Calculated properties

* H2 on fluorinated alpha-Al2O3(0001) with 15.3 bridge-bonded F per nm², coverage 0.73 per nm², intact: r2SCAN+rVV10 (remark: not checked against measurements) E_ads (negative for stable adsorption) -0.04 eV
* SiMe3(OEt) adsorbed on bare Mo(110), coverage 0.89 per nm², intact: r2SCAN+rVV10 (remark: this method missed its lab check) E_ads (negative for stable adsorption) -1.13 eV
* adsorbed HCl on 4H-SiC(0001):H with every surface Si site bearing one H, coverage 1.02 per nm², intact: CCSD(T)-corrected RPA+rSE//r2SCAN+rVV10 (remark: not checked against measurements) E_ads (negative for stable adsorption) -0.10 eV
* (N,N'-diisopropylacetamidinato)copper dimer adsorbed on α-cristobalite SiO2(101) with 4.9 single silanols per nm², coverage 0.61 per nm², intact: ωB97M-V//r2SCAN+rVV10 (remark: the same calculation in r2SCAN+rVV10 missed its lab check) E_ads (negative for stable adsorption) -1.71 eV
* BCl3 precursor or reactant on an unpassivated monoclinic ZrO2(-111) surface, coverage 0.75 per nm², intact: RPA@PBEsol//r2SCAN+rVV10 (remark: not checked against measurements) E_ads (negative for stable adsorption) -2.64 eV
* SiCl4 adsorbate on Si(110) with a complete Si–H termination layer, coverage 0.80 per nm², intact: RPA@PBEsol//r2SCAN+rVV10 (remark: not checked against measurements) E_ads (negative for stable adsorption) -0.25 eV
* H2 adsorbed on Si-terminated tetragonal MoSi2(112) precovered with 16.9 Si per nm², 1.24 nm² cell: r2SCAN+rVV10//rev-vdW-DF2 (remark: the same calculation in rev-vdW-DF2 missed its lab check on clean surfaces; the surface itself rearranges; the layer rearranges into a lower form than its reference; the layer has a lower arrangement that the search missed) adsorption energy (negative values indicate binding) -0.08 eV, adsorption energy relative to that on the clean surface (positive = destabilized) -0.02 eV
* Si2H6 on a distorted clean cubic TaN(100) surface, coverage 0.65 per nm², intact: rev-vdW-DF2 (remark: the same calculation in r2SCAN+rVV10 missed its lab check; distant slab atoms move, so it may depend on the cell's size; the thin slab distorts; the surface is metastable, as it has a lower form; at best metastable, as a reacted form is lower in r2SCAN+rVV10) E_ads (negative for stable adsorption) -1.29 eV
* AlMe3 adsorbed on fluorinated monoclinic HfO2(001), with 7.6 bridging F per nm², coverage 0.95 per nm², intact: HSE06-D3//r2SCAN+rVV10 (remark: not checked against measurements; one of several forms of this termination; counts from the monomer, though the vapour can be largely dimers; the surface is metastable, as it has a lower form) E_ads (negative for stable adsorption) -1.84 eV
* CH2NH(ads) on Ru(0001): RPBE//rev-vdW-DF2 (remark: the same calculation in rev-vdW-DF2 missed its lab check) adsorption energy (negative values indicate binding) -1.05 eV, E_form (ref. CH4(g), NH3(g), H2(g)) 1.41 eV
* thiophene adsorbed on hydroxylated anatase TiO2(001), with 4.7 terminal OH per nm², coverage 0.78 per nm², intact: HSE06-D3//r2SCAN+rVV10 (remark: not checked against measurements; the real surface's reconstruction is left out) E_ads (negative for stable adsorption) -0.71 eV
* Ta(NtBu)(NEt2)3 adsorbed on bare NiSi(010), in the setting Pnma, whose b is the shortest axis, coverage 0.44 per nm², intact: r2SCAN+rVV10 (remark: not checked against measurements; the thin slab distorts; the surface is metastable, as it has a lower form) E_ads (negative for stable adsorption) -2.27 eV
* CH3CCC(CH3)O on Al-terminated RuAl(100): optB88-vdW//rev-vdW-DF2 (remark: the same calculation in rev-vdW-DF2 missed its lab check) adsorption energy (negative values indicate binding) -3.07 eV, E_form (ref. CH4(g), H2O(g), H2(g)) 4.27 eV
* B2H6 adsorbed on bare AlN(10-10), coverage 1.08 per nm², intact: r2SCAN+rVV10 (remark: not checked against measurements; at best metastable, as a reacted form is lower in r2SCAN+rVV10) E_ads (negative for stable adsorption) -0.90 eV
* AlCl adsorbed on Al-terminated θ-CuAl2(001) precovered with 15.7 Al per nm², 1.46 nm² cell: rev-vdW-DF2 (remark: this method missed its lab check on clean surfaces; the surface itself rearranges; an adsorbed state may be short-lived) adsorption energy (negative values indicate binding) -1.85 eV, adsorption energy relative to that on the clean surface (positive = destabilized) -0.16 eV
* adsorbed HBr on the clean p(2×2)-reconstructed Si0.5Ge0.5(100) surface with buckled dimers, coverage 0.82 per nm², intact: HSE06-D3//r2SCAN+rVV10 (remark: the same calculation in r2SCAN+rVV10 missed its lab check; one random arrangement of the alloy; at best metastable, as a reacted form is lower in r2SCAN+rVV10) E_ads (negative for stable adsorption) -0.45 eV
* CoCp(CO)2 adsorbed on hydroxylated bixbyite Y2O3(111), with 3.1 bridging OH per nm², coverage 0.52 per nm², intact: ωB97M-V//r2SCAN+rVV10 (remark: not checked against measurements; a bond of the surface opens) E_ads (negative for stable adsorption) -1.61 eV
* pyridine adsorbed on fluorinated β-Ga2O3(010), with 2.9 terminal F and 8.7 bridging F per nm², coverage 0.73 per nm², intact: rev-vdW-DF2//r2SCAN+rVV10 (remark: not checked against measurements; the surface is metastable, as it has a lower form) E_ads (negative for stable adsorption) -1.94 eV
* tBuNHNH2 adsorbed on bare Cu(111), coverage 1.14 per nm², intact: vdW-DF2 (remark: the same calculation in r2SCAN+rVV10 missed its lab check) E_ads (negative for stable adsorption) -0.74 eV
* SiCl3N(CH3)2 adsorbed on Si-terminated MnP-type RhSi(011) (axes b < a < c): RPBE//rev-vdW-DF2 (remark: the same calculation in rev-vdW-DF2 missed its lab check) adsorption energy (negative values indicate binding) 0.35 eV, ΔE_f (references: CH4(g), NH3(g), SiH4(g), HCl(g), H2(g)) 0.16 eV
* SiMe3(NEt2) adsorbed on β-Si3N4(0001) with 6.0 NH2 and 6.0 NH per nm², coverage 0.67 per nm², intact: r2SCAN+rVV10 (remark: not checked against measurements) E_ads (negative for stable adsorption) -0.63 eV
* atomic Cl/Rh(111), clean surface, coverage 1.01 per nm²: rev-vdW-DF2 (remark: the same calculation in r2SCAN+rVV10 missed its lab check) E_ads (negative for stable adsorption) -3.62 eV, adsorption energy with respect to 1/2 Cl2(g) -2.21 eV
* CH2CNH adsorbed on Si-terminated NiSi2(111): RPBE//rev-vdW-DF2 (remark: the same calculation in rev-vdW-DF2 missed its lab check) adsorption energy (negative values indicate binding) -1.14 eV, E_form (ref. CH4(g), NH3(g), H2(g)) 3.29 eV
* BuPO3H2 adsorbed on bare W(110), coverage 0.67 per nm², intact: r2SCAN+rVV10 (remark: this method missed its lab check; at best metastable, as a reacted form is lower in r2SCAN+rVV10) E_ads (negative for stable adsorption) -1.99 eV
* InEt3 adsorbed on bare amorphous InGaZnO4, coverage 0.86 per nm², intact: HSE06-D3//r2SCAN+rVV10 (remark: not checked against measurements; one small patch, and a learned potential made the glass; at best metastable, as a reacted form is lower in r2SCAN+rVV10) E_ads (negative for stable adsorption) -2.06 eV
* AlCl3 precursor or reactant on an unpassivated β-Mo2N(001) surface, coverage 0.69 per nm², intact: r2SCAN+rVV10 (remark: this method missed its lab check; counts from the monomer, though the vapour can be largely dimers; the surface is metastable, as it has a lower form) E_ads (negative for stable adsorption) -3.32 eV
* Ti(C6H6)2 adsorbed on Al-terminated γ-TiAl(110): rev-vdW-DF2 (remark: this method missed its lab check) adsorption energy (negative values indicate binding) -0.73 eV, energy of formation from Ti(s), CH4(g) and H2(g) 11.88 eV
* H2O adsorption on clean P6_3mc ZnO(10-10), coverage 0.75 per nm², intact: ωB97M-V//r2SCAN+rVV10 E_ads (negative for stable adsorption) -1.22 eV
* H2 adsorbed on Si-terminated CoSi2(111) with 16.1 × 10¹⁴ atoms/cm² of predeposited Si, 1.12 nm² cell: r2SCAN+rVV10//rev-vdW-DF2 (remark: the same calculation in rev-vdW-DF2 missed its lab check on clean surfaces) adsorption energy (negative values indicate binding) -0.04 eV, adsorption energy relative to that on the clean surface (positive = destabilized) 0.01 eV
* imidazole adsorbed on TiN(111), with a full layer of O in the places of the next N, coverage 1.08 per nm², intact: r2SCAN+rVV10 (remark: not checked against measurements; an idealized termination; a bond of the surface opens) E_ads (negative for stable adsorption) -0.93 eV
* HfCp2Cl2 adsorbed on bare Co(0001), coverage 1.19 per nm², intact: rev-vdW-DF2 (remark: the same calculation in r2SCAN+rVV10 missed its lab check) E_ads (negative for stable adsorption) -1.26 eV